* Mg3P2 (P-3m1), (0001) face, 13.0 Å thick film: LAK (remark: doubtful: it includes the strain energy of another functional's geometry) surface energy per unit area 0.71 J m-2
* LaScSb (I4/mmm), (100) face, 4.5 Å thick film: GGA-PBE (remark: doubtful: it includes the strain energy of another functional's geometry) surface energy per unit area 1.05 J m-2
* PbSnO3 (Cmcm), (110) surface, 9.3 Å film: PET-OMat-S (machine-learned potential) surface energy per unit area 0.67 J m-2
* C2Si (P3m1), (11-20) surface, 7.3 Å film: r2SCAN meta-GGA surface energy per unit area 2.44 J m-2